Simulation summary

AuLa₈Zn₂(010) (No. 12), 7.8 Å thin film | GGA-PBEsol | computed band-gap energy: 0.00 eV
AgScZn₄ (No. 186) | GGA-PBEsol | volume per atom: 15.4 Å3/atom
PSb (No. 2), neutral Sb_P defect, supercell of 36 atoms, under phosphorus-rich conditions | PET-OMat-S (machine-learned potential) (remark: doubtful: it includes the strain energy of another functional's geometry) | E_f: 0.58 eV
ordered Zr₀.₅Ti₁.₅Ge (No. 107), neutral Nᵢ defect, 30-atom supercell | HSE06 | electronic DOS in a window of about ±0.4 eV centered on the Fermi energy: 0.668 states/eV per atom
Mg3Hf2ZrN6 (C2/m) | r²SCAN | formation energy: -1.72 eV atom⁻¹
Co₆Cu (No. 12) | r²SCAN | formation energy: 0.03 eV atom⁻¹
Pd₂Pt₃Zn₄ (No. 164) | r²SCAN | electronic DOS in a window of about ±0.2 eV centered on the Fermi energy: 0.261 states/eV per atom
Au14CuGe (Amm2), neutral Cu-on-Au antisite (site 2 of 7), 32-atom cell | GGA-PBEsol | electronic DOS in a window of about ±0.4 eV centered on the Fermi energy: 0.326 states/eV per atom
AuCaIn (No. 62), Pb_In defect, with 25% lead | LDA | electronic DOS in a window of about ±0.4 eV centered on the Fermi energy: 0.452 states/eV per atom
Br₃FeTl(001) (No. 62), 7.5 Å thin film | r²SCAN | magnetization M: 0.80 Bohr magnetons per atom
Pb₄SSe₄Sn(100) (No. 87), 4.8 Å thin film | LDA | electron affinity (EA): 4.23 eV
Ca6AuSb2 (P-62m) | PET-OMat-S (machine-learned potential) (remark: without LO-TO splitting) | highest-frequency Γ mode without LO–TO splitting: 215 cm-1
Ta2Ni3Rh (Amm2) | HSE06 (remark: doubtful: the cell and its end members may not have kept one structure) | alloy formation enthalpy from the Immm parent compounds TaRh₂ and TaNi₂: -25.66 meV/atom
CuGa₂PS₂ (No. 119) | TM | volume per atom: 19.0 Å3/atom
GaSb₃Zr₂ (No. 115), Ta_Zr defect, on 1 of 8 sublattice sites | GGA-PBEsol | ΔE_sub: 1.41 eV
Ga₅MoSc₂ (No. 107), Zr_Sc defect, on 1 of 8 sublattice sites | N12 (remark: doubtful: it includes the strain energy of another functional's geometry) | ΔE_sub: 0.15 eV